Simulation summary

Crystal & Space group & Functional & Average volume per atom [Å³ per atom] \\
\hline
Rb$_{2}$AgRhCl$_{6}$ & #225 & PBEsol & 24.3 \\
Cu4MoW3O14 & P1 & r²SCAN & 12.2 \\
PtCo3 & Fmmm & PBEsol & 11.7 \\
Hf2VC3 & I4/mmm & r2SCAN+SOC & 11.4 \\
Co$_{2}$Pt$_{3}$Ni$_{4}$ & #12 & EAM (force field) & 11.9 \\
Nb$_{2}$C & #58 & r²SCAN & 14.0 \\
Hf$_{2}$NbVN$_{4}$ & #8 & PBEsol & 10.6 \\
Y$_{2}$Ir$_{6}$B & #225 & HSE06 & 15.1 \\
Zr$_{3}$SiGe$_{2}$ & #15 & PET-OMAD-S (machine-learned potential) & 18.0 \\
Pb4SnSe4Te & Cm & HSE06 & 29.9 \\
Ga2AlBAs4 & R3m & PBEsol & 20.4 \\
Pd$_{4}$Pt$_{5}$ & #139 & HSE06 & 15.0 \\
MgBe2Zn2S5 & R3m & SevenNet-l3i5 (machine-learned potential) & 18.4 \\
ordered Ta$_{0.375}$Nb$_{0.625}$ & #229 & SOGGA & 17.5 \\
Mn2IrCo2NiGa2 & P-4m2 & PBEsol & 12.0 \\
Ca$_{3}$Cd$_{4}$ & #71 & r²SCAN & 28.1 \\
SrY$_{3}$In$_{2}$ & #26 & PET-OMAD-S (machine-learned potential) & 29.0 \\
PdAgSn$_{2}$ & #164 & MACE-MPA-0 (machine-learned potential) & 22.5 \\
ScCuOS & R-3m & PBEsol & 13.3 \\
Hf2TaMoGe2 & Pmc21 & PBEsol & 17.3 \\
LaAl2SnSi & Cmcm & PET-OMat-S (machine-learned potential) & 22.6 \\
Nb$_{3}$WCo$_{2}$ & #123 & SevenNet-0 (machine-learned potential) & 15.5 \\
Hf$_{3}$Pt$_{2}$Se$_{10}$ & #12 & HSE06+D3 & 24.4 \\
Rh3Co7 & Amm2 & SevenNet-l3i5 (machine-learned potential) & 11.9 \\
SrS$_{3}$ & #41 & r²SCAN & 25.2 \\
Zr$_{3}$Se$_{4}$Te$_{2}$ & #12 & rVV10 & 28.1 \\
Pt$_{3}$TiNi$_{2}$Al$_{9}$ & #146 & SevenNet-l3i5 (machine-learned potential) & 15.8 \\
ErRu2Sn & I4/mmm & PBEsol & 17.0 \\
W$_{2}$Si & #70 & r²SCAN & 14.4 \\
Sr$_{4}$Ag$_{4}$Te$_{3}$SBr$_{4}$ & #107 & HSE06 & 27.9 \\
AgZn$_{2}$GaS$_{2}$Se$_{2}$ & #8 & BEEF-vdW & 23.5 \\
ordered Sc$_{2}$Te$_{2.75}$Se$_{0.25}$ & #5 & HSE06 & 29.6 \\